| crystal | symmetry | case | functional | remark | substitution energy E<sub>sub</sub> [eV] |
|---|---|---|---|---|---|
| C14 HfMn<sub>2</sub> | P6<sub>3</sub>/mmc, no. 194 | point defect Zr<sub>Hf</sub>, 1-in-12 replacement | DFT (r2SCAN) | doubtful: the cells may be in different spin or electronic states, so their differences needn't come from the stated change | -2.97 |
| Zr3O | P6322 | Mo substituting for Zr, 1 in 18 | DFT-PBEsol | - | 1.52 |
| ordered Sn<sub>0.25</sub>Si<sub>0.25</sub>Ge<sub>0.5</sub> | P-4m2, no. 115 | point defect Bi<sub>Ge</sub> (next to 4 Si), 1-in-16 replacement | DFT (r2SCAN) | - | 1.19 |
| Sc4Rh2PtGa | R-3m | Sn substituting for Ga, 1 in 4 | DFT-PBEsol | - | 0.24 |
| MgP<sub>2</sub> | Cmce, no. 64 | point defect Sb<sub>P</sub> (3-fold site), 1-in-48 replacement | PET-OMat-S (machine-learned potential) | - | 0.95 |
| Cr2Se3 | P-31c | Co substituting for Cr (site 2 of 3), 1 in 16 | DFT (r2SCAN) | - | 1.63 |
| Si4C | Imm2 | As substituting for Si (site 2 of 5), 1 in 40 | PET-OMAD-S (machine-learned potential) | - | 1.33 |
| RaAs<sub>3</sub> | C2/m, no. 12 | point defect Rb<sub>Ra</sub>, 1-in-8 replacement | DFT (r2SCAN) | - | 1.41 |
| NbPt2 | Immm | Cr substituting for Nb, 1 in 9 | PET-OMat-S (machine-learned potential) | - | 1.36 |
| NbVSb<sub>4</sub> | Cm, no. 8 | point defect W<sub>Nb</sub>, 1-in-6 replacement | r2SCAN+SOC | doubtful: it includes the strain energy of another functional's geometry | 1.66 |
| AgCl | R3m, no. 160 | point defect Se<sub>Cl</sub> (site 2 of 4), 1-in-16 replacement | DFT-PBEsol | - | 1.39 |
| Ta<sub>3</sub>W<sub>12</sub>Mo | C2/m, no. 12 | point defect Zr<sub>W</sub> (site 5 of 6), 1-in-36 replacement | MACE-MPA-0 (machine-learned potential) | - | 0.60 |
| BaRh<sub>6</sub>Si<sub>4</sub> | P-6m2, no. 187 | point defect Pb<sub>Si</sub> (9-fold site), 1-in-12 replacement | DFT (r2SCAN) | - | 3.55 |
| MgB<sub>4</sub> | Pnma, no. 62 | point defect Bi<sub>Mg</sub>, 1-in-8 replacement | rVV10 | doubtful: it includes the strain energy of another functional's geometry | 4.92 |
| Ba6PtSb2 | P31m | In substituting for Sb, 1 in 6 | DFT (r2SCAN) | - | 1.76 |
| wurtz-stannite Ag<sub>2</sub>CdGeS<sub>4</sub> | - | point defect Sn<sub>Ge</sub>, 1-in-4 replacement | DFT-PBEsol | - | 0.02 |
| fluorite-type PtAl2 | Fm-3m | V substituting for Pt, 1 in 8 | SCAN | doubtful: it includes the strain energy of another functional's geometry | 5.35 |
| wolframite InTaO<sub>4</sub> | - | point defect Ir<sub>Ta</sub>, 1-in-4 replacement | hybrid DFT (HSE06) | doubtful: it includes the strain energy of another functional's geometry | 9.22 |
| orthorhombic LaScO<sub>3</sub> | Pnma, no. 62 | point defect Cd<sub>Sc</sub>, 1-in-8 replacement | MACE-MPA-0 (machine-learned potential) | - | 6.83 |
| PdCuF<sub>6</sub> | R-3, no. 148 | point defect Au<sub>Cu</sub>, 1-in-4 replacement | vdW-DF-C09 | doubtful: it includes the strain energy of another functional's geometry | 2.55 |
| cinnabar-type CdTe | P3<sub>1</sub>21, no. 152 | point defect Al<sub>Cd</sub>, 1-in-12 replacement | DFT (r2SCAN) | doubtful | 1.04 |
| BiNbO<sub>4</sub> | P-1, no. 2 | point defect Fe<sub>Bi</sub> (7-fold site), 1-in-4 replacement | r2SCAN+rVV10 | - | 0.76 |
| elpasolite-type K<sub>2</sub>LiFeF<sub>6</sub> | Fm-3m, no. 225 | point defect Br<sub>F</sub>, 1-in-24 replacement | r2SCAN-L | doubtful: it includes the strain energy of another functional's geometry | 3.50 |
| Ga7AlSe5S3 | P3m1 | Ge substituting for Ga (site 4 of 7), 1 in 21 | vdW-DF-C09 | doubtful: it includes the strain energy of another functional's geometry | 1.70 |
| Sr<sub>2</sub>MgRh<sub>4</sub>As<sub>3</sub> | C222, no. 21 | point defect Sn<sub>As</sub> (4-fold site), 1-in-9 replacement | r2SCAN+SOC | doubtful: it includes the strain energy of another functional's geometry | 0.16 |
| Ta<sub>3</sub>Nb<sub>2</sub>TiC<sub>6</sub> | P-1, no. 2 | point defect B<sub>C</sub> (next to 2 Nb, 3 Ta and 1 Ti), 1-in-12 replacement | DFT-PBEsol | - | 0.23 |
| Ca<sub>3</sub>Cu<sub>2</sub>Ni<sub>2</sub>As<sub>4</sub> | P-3m1, no. 164 | point defect Hf<sub>Ca</sub> (next to 6 As and 6 Cu), 1-in-9 replacement | BEEF-vdW | doubtful: it includes the strain energy of another functional's geometry | 1.68 |
| Ca2AuAg | Fm-3m | Pb substituting for Au, 1 in 8 | rMS-RPBEl | doubtful: it includes the strain energy of another functional's geometry | 0.23 |
| Y<sub>2</sub>CdGe<sub>2</sub> | P4/mbm, no. 127 | point defect Hg<sub>Cd</sub>, 1-in-6 replacement | r2SCAN+SOC | - | 0.10 |
| moissanite-6H (SiC) | - | point defect O<sub>C</sub> (site 3 of 3), 1-in-24 replacement | hybrid DFT (HSE06) | doubtful: it includes the strain energy of another functional's geometry | -0.20 |
| Nb<sub>3</sub>B<sub>4</sub> | C2/m, no. 12 | point defect Cl<sub>B</sub> (9-fold site), 1-in-20 replacement | DFT-PBEsol | - | 5.02 |
| ordered ZnS<sub>0.5</sub>Se<sub>0.5</sub> | Pmc2<sub>1</sub>, no. 26 | point defect Al<sub>Zn</sub> (site 3 of 4), 1-in-16 replacement | vdW-DF2 | doubtful: it includes the strain energy of another functional's geometry | 0.32 |